First-principles data

Zr2V3Pb4 in P63/mcm, No. 193 | PBE | V/N 21.5 Å3/atom
Ga2AsP in Cm, No. 8 | PET-OMat-S (machine-learned potential) | V/N 22.3 Å3/atom
GeSi2 in P3m1, No. 156, -3% uniaxial deformation along [0001], cell otherwise fixed | GW (G₀W₀@PBE) | calculated E_g^dir 1.356 eV
SnCdSSe in Pm, No. 6, (001) biaxial strain, ε = -1.5% | rev-vdW-DF2 | DOS near E_F (about ±0.2 eV) 0.116 states/eV per atom | energy difference ΔE with respect to the unstrained lattice 2.699 meV atom⁻¹ | mean biaxial stress (tension positive) -1.260 GPa
InGa2AlS6 in R3, No. 146 | MACE-MPA-0 (machine-learned potential) | lowest optical phonon frequency at Γ (imaginary shown as negative) 62.60 cm-1
CdZnTiSe4 in I-4, No. 82, (001) biaxial strain, ε = +3% | PBEsol | calculated band-gap energy 0.88 eV
TiTaCN in R3m, No. 160 | PBE | formation energy from the elements -1.11 eV atom⁻¹
β-quartz silicon(IV) oxide | r2SCAN+rVV10 (remark: doubtful: it includes the strain energy of another functional's geometry) | formation energy from the elements -3.07 eV atom⁻¹; vs experimental value: SiO2 (cristobalite): formation enthalpy = -909.5 kJ/mol (298 K, marked uncertain)
CdGeAs4P2 in P-6m2, No. 187 | PBEsol | calculated band-gap energy 0.00 eV
Li2VNbO6 in R-3, No. 148, cell parameters taken from Li2TaNbO6 | HSEsol | calculated E_g^dir 2.370 eV
Fe3CoPt3Ni5 in Pmm2, +2% biaxial strain in the (001) plane | PW91 | DOS near E_F (about ±0.4 eV) 0.871 states/eV per atom | spin polarization near E_F -51.87 % | maximum local spin moment 2.986 μ_B
alpha-elemental boron in R-3m, No. 166, +1.5% strain applied along the [1-100] axis | GW (G₀W₀@PBE) | calculated E_g^dir 2.552 eV; vs experimental value: B (amorphous): smallest direct gap = 2.08 eV (298 K, onset of direct absorption, tentative assignment, 0.37 um film, optical absorption)
Na2MoO4 in Fd-3m, -0.5% uniaxial strain along [001] | r2SCAN | calculated E_g^dir 4.873 eV; vs experimental value: unstrained Na2MoO4 (Fd-3m): optical gap = 4.57 eV (absorption edge from [F(R)hv]^2 plot, UV-Vis diffuse reflectance)
InAlSb2 in P3m1 | PET-MAD-S 1.6 (machine-learned potential) (remark: without LO-TO splitting) | highest-frequency Γ mode without LO–TO splitting 310 cm-1
NbW2MoS5Te3 in Pm, No. 6, (001) biaxial strain, ε = -2% | rev-vdW-DF2 | V/N 20.3 Å3/atom
SrPbZrOsO6 in I-4 | vdW-DF-C09 (remark: doubtful: it includes the strain energy of another functional's geometry) | formation energy from the elements -2.43 eV atom⁻¹